Simulation summary

| Compound | Symmetry | System | measured | Theory | Result |
|---|---|---|---|---|---|
| 18H-silicon carbide | - | - | SiC (2H, P63mc): band gap 3.3 eV | HSE06@PBE | theoretical E_gap 2.95 eV |
| orthorhombic tridymite (SiO2) | C2221 | - | - | r²SCAN | minimum optical phonon frequency ω_min at the Γ point (imaginary modes negative) 51.06 cm⁻¹ |
| CrZr₄NbN₆ | P-3m1, #164 | - | - | LAK | net magnetization 0.17 μB per atom |
| Zn5SSe3Te | Imm2 | +1.5% biaxial strain in the (001) plane | - | LDA | hole effective mass (harmonic mean over directions) 0.253 mₑ; E_strain 2.244 meV per atom; average in-plane normal stress (+ tensile, − compressive) 1.043 GPa |